Calculated properties

## MgC2 (P42/mnm), +0.75% biaxial strain in the (110) plane
HSE results
calculated energy gap: 3.84 eV

## ordered Sr0.5Ca0.5S2 (P4/nbm)
evGW0@PBEsol results
calculated energy gap: 2.82 eV

## ScCuSe2 (R-3m)
LDA results
harmonic mean of the directional hole effective masses: 0.360 mₑ

## PdLi8 (I4/mmm)
BEEF-vdW results
density of states within about 0.2 eV of the Fermi energy: 0.394 states/eV per atom